wurtzite Si0.5Ge0.5
functional: vdW-DF-C09
lowest optical phonon at the zone centre (negative if imaginary): 63.12 cm⁻¹